Simulation summary

Task: estimate the ωB97X-D3(BJ) result for gaseous WH2F3⁺ (singlet, cation of: trifluorodihydridotungsten).
Answer: net Hirshfeld charge on the W atom 1.11 e, charge on each hydrogen atom by Hirshfeld partitioning 0.03 e and charge on each fluorine atom by Hirshfeld partitioning -0.06 e

Q: What does ωB97X-D3(BJ) give for gaseous WHCl5⁺ (doublet, rearranged, cation of: pentachlorohydridotungsten)?
A: The net Hirshfeld charge on the W atom is 0.56 e, the net Hirshfeld charge on the H atom is 0.18 e, the min. signed Hirshfeld charge on one Cl atom is 0.01 e, the most positive Cl net atomic charge by Hirshfeld partitioning is 0.10 e, the unpaired spin population on tungsten from Hirshfeld analysis is 0.73 and the unpaired spin population on hydrogen from Hirshfeld analysis is 0.00.

Q: What does ωB97X-D3(BJ) give for gaseous W(CO)3(PH3) (name: tricarbonyl(phosphine)tungsten)?
A: The net Hirshfeld charge on the W atom is 0.22 e, the minimum Hirshfeld fragment charge of one carbonyl ligand is -0.16 e, the max. signed Hirshfeld charge on one CO ligand is -0.09 e and the Hirshfeld charge of the phosphine ligand is 0.21 e.

Task: estimate the ωB97X-D3(BJ) result for gaseous WCl5(OH2) (name: aquapentachlorotungsten).
Answer: net Hirshfeld charge on the W atom 0.48 e, min. signed Hirshfeld charge on one Cl atom -0.20 e, most positive Cl net atomic charge by Hirshfeld partitioning -0.09 e, Hirshfeld charge on the aqua ligand 0.25 e, unpaired spin population on tungsten from Hirshfeld analysis 0.75 and lowest integrated spin density on a single Cl atom (Hirshfeld partitioning) -0.01

Task: estimate the ωB97X-D3(BJ) result for gaseous WOCl4(AsH3)⁻ (doublet, anion of: (arsine)tetrachlorooxotungsten).
Answer: net Hirshfeld charge on the W atom 0.42 e, net Hirshfeld charge on the O atom -0.32 e, charge on each chlorine atom by Hirshfeld partitioning -0.29 e, Hirshfeld charge on the arsine ligand 0.05 e, unpaired spin population on tungsten from Hirshfeld analysis 0.82 and unpaired spin population on oxygen from Hirshfeld analysis -0.04

Task: estimate the ωB97X-D3(BJ) result for gaseous W(O)H2⁺ (doublet, cation of: dihydridooxotungsten).
Answer: net Hirshfeld charge on the W atom 1.12 e, net Hirshfeld charge on the O atom -0.12 e, charge on each hydrogen atom by Hirshfeld partitioning 0.00 e, unpaired spin population on tungsten from Hirshfeld analysis 1.02, unpaired spin population on oxygen from Hirshfeld analysis -0.04 and integrated spin density on each H atom (Hirshfeld partitioning) 0.01

Task: estimate the ωB97X-D3(BJ) result for gaseous WF3⁻ (triplet, anion of: tungsten trifluoride).
Answer: net Hirshfeld charge on the W atom -0.08 e, charge on each fluorine atom by Hirshfeld partitioning -0.31 e, unpaired spin population on tungsten from Hirshfeld analysis 1.80 and integrated spin density on each F atom (Hirshfeld partitioning) 0.07

Q: What does ωB97X-D3(BJ) give for gaseous WF5(OiPr) (name: pentafluoro(isopropoxo)tungsten)?
A: The net Hirshfeld charge on the W atom is 0.93 e, the min. signed Hirshfeld charge on one F atom is -0.20 e, the most positive F net atomic charge by Hirshfeld partitioning is -0.19 e and the Hirshfeld charge on the isopropoxide ligand is 0.06 e.

Task: estimate the ωB97X-D3(BJ) result for gaseous W(C2H4)(CO)4⁻ (doublet, anion of: tetracarbonyl(ethylene)tungsten).
Answer: net Hirshfeld charge on the W atom 0.02 e, total Hirshfeld charge of the C2H4 fragment -0.26 e, minimum Hirshfeld fragment charge of one carbonyl ligand -0.23 e, max. signed Hirshfeld charge on one CO ligand -0.16 e, unpaired spin population on tungsten from Hirshfeld analysis 0.35 and Hirshfeld spin population on the ethylene ligand 0.17

Task: estimate the ωB97X-D3(BJ) result for gaseous WF2Cl2 (name: dichlorodifluorotungsten).
Answer: net Hirshfeld charge on the W atom 0.69 e, charge on each fluorine atom by Hirshfeld partitioning -0.20 e, charge on each chlorine atom by Hirshfeld partitioning -0.14 e, unpaired spin population on tungsten from Hirshfeld analysis 1.53, integrated spin density on each F atom (Hirshfeld partitioning) 0.09 and integrated spin density on each Cl atom (Hirshfeld partitioning) 0.14

Task: estimate the ωB97X-D3(BJ) result for gaseous WOS (name: oxosulfidotungsten) (remark: a ground state's spin is unsure).
Answer: net Hirshfeld charge on the W atom 0.50 e, net Hirshfeld charge on the O atom -0.30 e and net Hirshfeld charge on the S atom -0.20 e

Task: estimate the ωB97X-D3(BJ) result for gaseous WO2S⁻ (doublet, anion of: dioxosulfidotungsten).
Answer: net Hirshfeld charge on the W atom 0.44 e, charge on each oxygen atom by Hirshfeld partitioning -0.46 e, net Hirshfeld charge on the S atom -0.52 e, unpaired spin population on tungsten from Hirshfeld analysis 1.01, integrated spin density on each O atom (Hirshfeld partitioning) 0.00 and unpaired spin population on sulfur from Hirshfeld analysis -0.02

Task: estimate the ωB97X-D3(BJ) result for gaseous WO2Cl⁺ (singlet, cation of: chlorodioxotungsten).
Answer: net Hirshfeld charge on the W atom 1.25 e, charge on each oxygen atom by Hirshfeld partitioning -0.17 e and net Hirshfeld charge on the Cl atom 0.10 e

Task: estimate the ωB97X-D3(BJ) result for gaseous WCl2 (name: tungsten dichloride) (remark: a ground state's spin is unsure).
Answer: net Hirshfeld charge on the W atom 0.38 e, charge on each chlorine atom by Hirshfeld partitioning -0.19 e, unpaired spin population on tungsten from Hirshfeld analysis 3.74 and integrated spin density on each Cl atom (Hirshfeld partitioning) 0.13

Task: estimate the ωB97X-D3(BJ) result for gaseous W(NtBu)⁺ (quartet, cation of: (tert-butylimido)tungsten).
Answer: net Hirshfeld charge on the W atom 0.84 e, sum of Hirshfeld atomic charges over the N-t-Bu ligand 0.16 e, unpaired spin population on tungsten from Hirshfeld analysis 3.16 and Hirshfeld spin population of the tert-butylimido group -0.15

Q: What does ωB97X-D3(BJ) give for gaseous W(NMe2)⁻ (quintet, anion of: (dimethylamido)tungsten)?
A: The net Hirshfeld charge on the W atom is -0.59 e, the NMe₂ fragment Hirshfeld charge is -0.41 e, the unpaired spin population on tungsten from Hirshfeld analysis is 3.85 and the Hirshfeld spin density on the NMe2 ligand is 0.15.